Calculated properties

1. PbSi3 [Fmm2]: PBE (remark: doubtful) DOS near E_F (about ±0.2 eV) 0.075 states/eV per atom
2. NiCu2AuSn2 [I4mm]: PBEsol DOS near E_F (about ±0.2 eV) 0.341 states/eV per atom
3. Cu6CSe [P-6m2], P = 12 GPa: SCAN DOS near E_F (about ±0.2 eV) 0.176 states/eV per atom
4. AgIn2S4 [I4/mmm]: PBE DOS near E_F (about ±0.2 eV) 0.753 states/eV per atom
5. GeC [Imm2]: r2SCAN+rVV10 (remark: doubtful) DOS near E_F (about ±0.2 eV) 0.293 states/eV per atom
6. WMo [Amm2], -0.75% uniaxial strain parallel to [010]: LDA DOS near E_F (about ±0.2 eV) 0.548 states/eV per atom
7. Li2AgP [P63/mmc]: r2SCAN DOS near E_F (about ±0.2 eV) 0.056 states/eV per atom
8. HfTaTi2Si4 [Pm]: r2SCAN DOS near E_F (about ±0.2 eV) 0.425 states/eV per atom
9. rutile PtO2 [P42/mnm]: r2SCAN DOS near E_F (about ±0.2 eV) 0.302 states/eV per atom
10. SbB3N4 [P-6m2]: LDA DOS near E_F (about ±0.2 eV) 0.297 states/eV per atom
11. L12 FeNi3 [Pm-3m], +0.5% uniaxial strain parallel to [111]: PBEsol DOS near E_F (about ±0.2 eV) 0.710 states/eV per atom, mean Fermi velocity ⟨v_F⟩ 3.371 10⁵ m/s, spin polarization near the Fermi level -58.81 %, largest local magnetic moment (spin contribution) 2.866 μ_B, total energy per atom referenced to zero strain 0.266 meV/atom, σ_uniaxial (tensile > 0) 1.846 GPa; vs experiment: unstrained FeNi3 (Pm-3m): ordered moment = 3 μB (for Fe, ordered alloy, approximate value, neutron scattering)
12. BiTaSe4, isolated sheet, uniaxial strain of +1% in the sheet plane, transverse to the shortest primitive vector, no Poisson relaxation: PBE DOS near E_F (about ±0.2 eV) 0.292 states/eV per atom, total energy per atom referenced to zero strain 0.690 meV/atom, uniaxial stress as force per unit width (positive for tension) 0.594 N/m